Simulation summary

Crystal; Space group; Functional; Result
TiSnTe₆; C2/m; r2SCAN+rVV10; "minimum titanium–tin bond distance d_min 2.81 angstrom; smallest tellurium–tellurium separation d_min 2.83 angstrom; minimum titanium–tellurium bond distance d_min 2.83 angstrom; minimum tin–tellurium bond distance d_min 2.87 angstrom"
K₂TbErTe₄; P2/m; r2SCAN+rVV10 shifted to the HSE06 gap; "refractive index at 589 nm normal to the ab plane 2.58; a-axis refractive index at 589 nm 2.90; refractive index at 589 nm for light polarized along b 2.90"
Y₂CoAl; P4/mmm; DFT-r2SCAN; bulk resistivity times mean free path along the axis where the product is largest 98.5 ×10⁻¹⁶ Ω m²
Y₃Au₄; R3̄; DFT-r2SCAN; "⟨V_Bader⟩(Y) 15.1 Å^3; ⟨V_Bader⟩(Au) 27.8 Å^3"
NbS3-HP; P21/m; r2SCAN+rVV10; "4d-projected electron count per Nb site in the occupied bands 3.9; 3p-projected electron count per S site in the occupied bands 4.3; occupied S 3p band center relative to the Fermi level -4.04 eV"
Sc₃Co₂In₃; Immm; DFT-r2SCAN; "second-order elastic constant C44 56.8 GPa; second-order elastic constant C55 59.8 GPa; second-order elastic constant C66 58.6 GPa"
FeSeS; Pmn2₁; DFT-r2SCAN; formation energy from the elements -0.39 eV/atom
CF-type monocalcium aluminate; -; GW (G₀W₀@r2SCAN); "calculated minimum direct energy gap 8.36 eV; quasi-particle pole strength at the valence band top 0.81; QP weight at the CBM 0.85"